Simulation summary

LAK on r2SCAN geometries gives an O atom (bonded to 2 In and 2 Zn; 3.41 Å from the defect) at an O vacancy holding one H (charge +1; as H on metal; the missing O was bonded to 1 In and 2 Zn; nearest metals Zn at 1.7 Å, Zn at 1.9 Å, In at 2.2 Å, Zn at 3.3 Å and Zn at 3.5 Å) in amorphous InZnO_x (In/Zn = 1/1) (remark: such values missed their lab check; a learned potential made the glass) a NQCC C_Q for ¹⁷O of 2.33 MHz.

HSE06 on r2SCAN geometries gives an O atom (bonded to 4 Zn at 1.95 to 2.06 Å) in amorphous InZnO_x (In/Zn = 1/5) (pristine structure from quench run 5) (remark: such values missed their lab check; a learned potential made the glass) a NQCC C_Q for ¹⁷O of -2.94 MHz.